amorphous InGaZnO<sub>4</sub> with a low mass density of 4.75 g cm⁻³, metal with the most spin at an O vacancy holding one H (charge 0; with one electron trapped on metals); r2SCAN meta-GGA (remark: not checked against measurements; a learned potential made the glass; this method's Ga and In couplings were 30 to 70% too small in two measured radicals; the isotropic part lacks core polarization; such forms are almost never the stable ones; some sites may ionize in a larger cell; some sites have a separate and much higher structure than the next lower charge's); isotropic ¹¹⁵In hyperfine coupling (mean over 18 sites where that is In) 5872 MHz; isotropic ¹¹⁵In hyperfine coupling (lowest of 18 sites where that is In) 2624 MHz; isotropic ¹¹⁵In hyperfine coupling (highest of 18 sites where that is In) 7816 MHz; scatter (1σ) of the isotropic ¹¹⁵In hyperfine coupling (over 18 sites where that is In) 1561 MHz; isotropic ¹¹⁵In hyperfine coupling (mean over the 10 sites where it's bonded to 3 O) 6711 MHz; isotropic ¹¹⁵In hyperfine coupling (mean over the 4 sites where it's bonded to 4 O) 5575 MHz